Calculated properties

[DFT-PBE] ordered Zr0.75Hf0.25 [Pm-3m]: E_f = 0.04 eV/atom
[DFT-r2SCAN] WTiO4 [Cmmm]: E_f = -2.62 eV/atom